First-principles data

Calculations on a surface O atom (bonded to 3 Mo, and to Si of the adsorbate; 0.2 Å above the adsorbate-free surface's top heavy atom) beside reacted SiH2(NHtBu)2 (split into C8H21N2Si (on O) and H (on Mo)) on Mo(110)-(2×1)-O (θ = 1/2, 3-fold hollow sites) (surface coverage 0.55 nm⁻²) with PBEsol ΔSCF on r2SCAN+rVV10 geometries (remark: its lab check passed, but had no case like this; other products may be lower) yield a core-level O 1s binding energy (from the Fermi level, calibrated to one measured line) of 531.89 eV.